DFT results

substrate-free Hf0.5Zr0.5O2 film 8 cation layers thick, cut parallel to the (112) plane of the tetragonal P42/nmc crystal, indexed on a 3.6 × 3.6 × 5.2 Å cell, Hf and Zr in alternate planes, with 1 × (O replaced by 2 F) on each face per 37 Å² cell by one-shot HSE06 on r²SCAN+rVV10 orbitals and geometries (remark: not checked against measurements; it may have no barrier to the lower form; only metastable) → surface energy (mean of both faces, relative to the crystal and free HF and H2O at 0 K) 0.20 J/m², energy relative to the bulk monoclinic (P21/c) phase and free HF and H2O at 0 K 183.8 meV per cation
AlN [P63mc], cleavage on the (10-11) plane, wurtzite structure, cut between atomic planes 0.39 Å apart, with Al outermost on both sides by r²SCAN → largest atomic magnetic moment (at a rigid opening of 1.9 Å) 0.15 μB, largest atomic magnetic moment (at a rigid opening of 2.6 Å) 0.31 μB, largest atomic magnetic moment (at a rigid opening of 3.6 Å) 0.34 μB